r²SCAN predicts that Y2In3Ge in No. 25 has a Ge 4s electron count per atom (filled states) of 1.3, an occupied Ge 4s band centre relative to EF of -8.93 eV, a Ge 4p electron count per atom (filled states) of 2.9 and an occupied Ge 4p band centre relative to EF of -3.12 eV.

r2SCAN+U+rVV10 predicts that Rb3K3CrCl8 in C2/m has a m(Cr) of 3.50 μB.

r2SCAN+rVV10 gives Ba2ZnAsP in No. 59 an absolute value of the nuclear quadrupole coupling constant of zinc of 36.8 MHz, a highest NQR transition frequency for Zn of 11.0 MHz, an arsenic electric field gradient (Vzz) of 11.9 ×10²¹ V/m², an electric field gradient asymmetry η at the arsenic nucleus of 0.58, an absolute value of the nuclear quadrupole coupling constant of arsenic of 89.3 MHz and a highest NQR transition frequency for As of 47.0 MHz.

r2SCAN shifted to the HSE06 gap predicts that Li3GaRh2O6 in No. 12 has a direct absorption edge (α = 1 μm⁻¹) of 3.91 eV, a computed onset energy in excess of the band gap Eg of 0.08 eV, a direct absorption edge (α = 10 μm⁻¹) of 4.18 eV, an α_dir(589 nm) of 0.00 per μm and an ideal solar cell efficiency for a 0.5 μm thick absorber with direct absorption only of 0.1 %.